First-principles data

Q: What does DFT-PBE give for a neutral B-on-As antisite in cubic BAs [F-43m] (32-atom cell) (remark: doubtful: the k-points may have missed a band edge, or a crossing of bands)?
A: The calculated widest gap in the density of states around EF is 1.147 eV.
Measurements on undoped BAs (F-43m) find a band gap of 1.8 eV (approximate value).

Q: What does DFT-PBE give for the neutral hydrogen interstitial in ordered AlP0.25As0.75 [Amm2] (32-atom supercell, elemental reference states)?
A: The energy of formation is 1.85 eV.

Q: What does DFT-PBEsol give for a neutral Cu interstitial in monoclinic HfO2 [P21/c] (24-atom cell)?
A: The M_tot per cell is 1 μB and the largest local spin magnetic moment μ_spin is 0.183 μB.

Task: estimate the DFT-PBEsol result for a (11-20) slab of hexagonal MoP (4.8 Å thick).
Answer: work function φ 4.80 eV

Task: estimate the DFT-HSE06 result for a neutral antimony monovacancy in GaAlIn2As3Sb [Pm] (32-atom supercell).
Answer: calculated widest gap in the density of states around EF 0.663 eV and calculated E_gap (HOMO-LUMO) 0.000 eV

Q: What does DFT-PBE give for a (110) slab of NiCoSi2 [Pmc21] (8.2 Å thick)?
A: The mean density of states in a window of roughly ±0.2 eV centred on EF is 0.418 states/eV per atom.

Q: What does MACE-MPA-0 (machine-learned potential) give for ordered MgS0.75Te0.25 [Pm]?
A: The incompressibility is 47 GPa.

Q: What does DFT-r2SCAN give for a neutral C interstitial in B2 RuAl [Pm-3m] (32-atom cell, Ru-rich)?
A: The energy of formation is 1.17 eV.